According to r²SCAN+rVV10, C12H16N2O6S2 [P21/c] has an average volume of carbon atoms by Bader partitioning of 10.9 Å3, an average volume of hydrogen atoms by Bader partitioning of 4.8 Å3, an average volume of oxygen atoms by Bader partitioning of 17.1 Å3, an average volume of nitrogen atoms by Bader partitioning of 12.6 Å3 and an average volume of sulfur atoms by Bader partitioning of 5.1 Å3.

According to r²SCAN, ScWMn [Imma] has an average volume of scandium atoms by Bader partitioning of 11.3 Å3, an average volume of tungsten atoms by Bader partitioning of 23.1 Å3 and an average volume of manganese atoms by Bader partitioning of 16.2 Å3.

According to r²SCAN, La3ZnSi3 [Imm2] has an average volume of lanthanum atoms by Bader partitioning of 25.1 Å3, an average volume of zinc atoms by Bader partitioning of 19.1 Å3 and an average volume of silicon atoms by Bader partitioning of 25.8 Å3.

According to r²SCAN, BaMg2IrIn [P4/mmm] has an average volume of barium atoms by Bader partitioning of 31.5 Å3, an average volume of magnesium atoms by Bader partitioning of 10.7 Å3, an average volume of iridium atoms by Bader partitioning of 52.5 Å3 and an average volume of indium atoms by Bader partitioning of 30.6 Å3.

At the r²SCAN level, Ca2Ir3ZnGe4 [P-4m2] shows an average volume of calcium atoms by Bader partitioning of 13.3 Å3, an average volume of iridium atoms by Bader partitioning of 24.6 Å3, an average volume of zinc atoms by Bader partitioning of 14.4 Å3 and an average volume of germanium atoms by Bader partitioning of 16.8 Å3.

According to r²SCAN, ordered Sc2Mg0.5Zn0.5 [P4/mmm] has an average volume of scandium atoms by Bader partitioning of 18.3 Å3, an average volume of magnesium atoms by Bader partitioning of 28.3 Å3 and an average volume of zinc atoms by Bader partitioning of 26.9 Å3.

According to r²SCAN, Ni2PdPt [Cmmm] has an average volume of nickel atoms by Bader partitioning of 10.4 Å3, an average volume of palladium atoms by Bader partitioning of 14.7 Å3 and an average volume of platinum atoms by Bader partitioning of 16.8 Å3.

According to r²SCAN, Y2IrAuAl4 [Amm2] has an average volume of yttrium atoms by Bader partitioning of 15.8 Å3, an average volume of iridium atoms by Bader partitioning of 37.6 Å3, an average volume of gold atoms by Bader partitioning of 34.4 Å3 and an average volume of aluminum atoms by Bader partitioning of 12.5 Å3.

At the r²SCAN level, sodium carbide [Immm] shows an average volume of sodium atoms by Bader partitioning of 9.9 Å3 and an average volume of carbon atoms by Bader partitioning of 24.9 Å3.

According to r²SCAN, sodium antimonate [Fd-3m] has an average volume of sodium atoms by Bader partitioning of 9.9 Å3, an average volume of antimony atoms by Bader partitioning of 8.8 Å3 and an average volume of oxygen atoms by Bader partitioning of 15.5 Å3.

At the r²SCAN level, Sr3Au4In7 [C2/m] shows an average volume of strontium atoms by Bader partitioning of 19.6 Å3, an average volume of gold atoms by Bader partitioning of 29.7 Å3 and an average volume of indium atoms by Bader partitioning of 24.6 Å3.

At the r²SCAN level, BaAuAl2Sn [I4mm] shows an average volume of barium atoms by Bader partitioning of 26.4 Å3, an average volume of gold atoms by Bader partitioning of 35.9 Å3, an average volume of aluminum atoms by Bader partitioning of 12.9 Å3 and an average volume of tin atoms by Bader partitioning of 34.4 Å3.

According to r²SCAN, Ca3RhGa3 [C2/m] has an average volume of calcium atoms by Bader partitioning of 15.5 Å3, an average volume of rhodium atoms by Bader partitioning of 26.3 Å3 and an average volume of gallium atoms by Bader partitioning of 30.2 Å3.

According to r²SCAN, Sc3Pd2Ga7 [Cmmm] has an average volume of scandium atoms by Bader partitioning of 12.2 Å3, an average volume of palladium atoms by Bader partitioning of 22.8 Å3 and an average volume of gallium atoms by Bader partitioning of 18.5 Å3.

According to r²SCAN, TiMnB3 [Cmcm] has an average volume of titanium atoms by Bader partitioning of 8.0 Å3, an average volume of manganese atoms by Bader partitioning of 9.5 Å3 and an average volume of boron atoms by Bader partitioning of 8.4 Å3.

At the r²SCAN+rVV10 level, BaPtSb [P-6m2] shows an average volume of barium atoms by Bader partitioning of 27.2 Å3, an average volume of platinum atoms by Bader partitioning of 30.5 Å3 and an average volume of antimony atoms by Bader partitioning of 30.3 Å3.